At the HSE06 level, Ge incorporated on the Sb sublattice (site 3 of 4) in sodium indium antimonide (Na3InSb2) (P21/c) (1/16 substitution) (remark: doubtful) shows a substitution energy E_sub of 1.55 eV.
According to optB86b-vdW, the (10-11) surface of HfCu2 (P6/mmm) (15.6 Å film) has a near-Fermi-level density of states (DOS, window half-width ≈ 0.2 eV) of 0.607 states/eV per atom.
According to HSE06, Nb incorporated on the Ti sublattice in intermetallic TiMoAuAl (Pmmm) (1/8 substitution) has a substitution energy E_sub of 0.45 eV.
According to LDA, Bi incorporated on the Pb sublattice (next to 6 S) in MgPb3S2Se2 (R3m) (1/12 substitution) (remark: doubtful: it includes the strain energy of another functional's geometry) has a substitution energy E_sub of 0.91 eV.